Simulation summary

Ba2BiAs2 (Cmmm) by r²SCAN+rVV10 → mean interband ε″ (800–2500 nm) 6.8
Sc4Sb2PSe (P2/m) by r2SCAN meta-GGA → volume per atom 22.3 A^3/atom
CsRbSe2 (P-62m) by r²SCAN+rVV10 → in-plane electron effective mass m*_ab 1.8 m₀, electron effective mass along the c axis 0.20 m₀
Ti6GaAl (P-6m2) by r2SCAN meta-GGA → σ_abs/V for a small spherical nanoparticle in water at λ = 400–700 nm 13 μm²/μm³, σ_abs/V for a small spherical nanoparticle in water at λ = 700–1350 nm 5.0 μm²/μm³
SnS2 (R-3m) by r²SCAN+rVV10 shifted to the HSE06 gap → calculated absorption onset energy minus bandgap 0.81 eV, E_onset (direct absorption, α = 10/μm) 3.70 eV, direct contribution to the absorption coefficient at 589 nm 0.00 per μm, limiting efficiency of a 0.5-micrometre-thick solar cell based on the direct absorption spectrum 7.3 %
VS2 (R-3m) by r²SCAN+rVV10 → volume per atom 18.1 A^3/atom
PrCu2Sn2 (P4/nmm) by r2SCAN meta-GGA → plasma energy 4.50 eV, √⟨v_F²⟩ 7.00 ×10⁵ m/s, ρλ 17.9 ×10⁻¹⁶ Ω m², lowest plasma frequency ω_p 3.70 eV, largest principal value of ω_p 4.86 eV, product of bulk resistivity and mean free path (ρ_0λ) along the optimal axis 15.7 ×10⁻¹⁶ Ω m²
ThOs2Ge2 (I4/mmm) by r2SCAN meta-GGA → resistivity–mean free path product along the worst axis 23.3 ×10⁻¹⁶ Ω m²
BaNiZn2 (Cmcm) by r2SCAN meta-GGA → resistivity–mean free path product along the worst axis 31.4 ×10⁻¹⁶ Ω m²
MgTaNiIr (F-43m) by r2SCAN meta-GGA → total magnetic moment per atom 0.00 Bohr magnetons per atom
CsNi2Se3 (P-3m1) by r²SCAN+rVV10 shifted to the HSE06 gap → calculated absorption onset energy minus bandgap 0.22 eV, E_onset (direct absorption, α = 10/μm) 1.28 eV, direct contribution to the absorption coefficient at 589 nm 35 per μm, limiting efficiency of a 0.5-micrometre-thick solar cell based on the direct absorption spectrum 25.2 %
TlCrO3 (Pnma) by r²SCAN+U → volume per atom 11.1 A^3/atom
Y2CuInTe4 (Cmcm) by r²SCAN+rVV10 → principal EFG component V_zz at the In site 3.52 ×10²¹ V/m², In quadrupolar asymmetry parameter η_Q 0.90, magnitude of the In quadrupole coupling constant 65.7 MHz, highest zero-field quadrupole resonance frequency of the In nuclei 10.2 MHz
La2Ni3RuGe4 (P-4m2) by r2SCAN meta-GGA → number of electrons in occupied 4d states per Ru atom 7.4, occupied Ru 4d band centre relative to E_F -2.41 eV, number of electrons in occupied 4s states per Ge atom 1.4, occupied Ge 4s band centre relative to E_F -8.96 eV, number of electrons in occupied 4p states per Ge atom 2.9, occupied Ge 4p band centre relative to E_F -3.32 eV
Ag6Br5F (P3m1) by r²SCAN + SOC → spin-orbit-induced spin splitting in the valence band 0.00 meV, magnitude of the conduction-band spin splitting 0.00 meV
CoIr (Pmmn) by r2SCAN meta-GGA → resistivity–mean free path product along the worst axis 11.7 ×10⁻¹⁶ Ω m²
EuYAl6(BO3)8 (C2) by r2SCAN meta-GGA → total magnetic moment per atom 0.15 Bohr magnetons per atom
SrFeRhO6 (P312) by HSE06 hybrid DFT → calculated energy band gap 1.55 eV
Cs2NaMg2H7 (I4/mmm) by r²SCAN+rVV10 → heat of formation -0.32 eV atom⁻¹
Ti2Pd9Zn (P4/mmm) by r2SCAN meta-GGA → density of states at the Fermi level 0.57 per eV per atom
Y12Ni6Bi (Im-3) by r2SCAN meta-GGA → principal EFG component V_zz at the Y site -4.95 ×10²¹ V/m², Y quadrupolar asymmetry parameter η_Q 0.39, principal EFG component V_zz at the Ni site 6.18 ×10²¹ V/m², Ni quadrupolar asymmetry parameter η_Q 0.98, magnitude of the Ni quadrupole coupling constant 24.2 MHz, highest zero-field quadrupole resonance frequency of the Ni nuclei 13.9 MHz
V3P6O20 (C2221) by r²SCAN+U → total magnetic moment per atom 0.17 Bohr magnetons per atom
Mg2MnRhAs2 (Ibam) by r2SCAN meta-GGA → volume per atom 17.0 A^3/atom
Na2PdP (Cmcm) by r2SCAN meta-GGA → reflectance (λ = 450 nm) 25 %, reflectance (λ = 550 nm) 26 %, reflectance (λ = 633 nm) 35 %, reflectance (λ = 650 nm) 36 %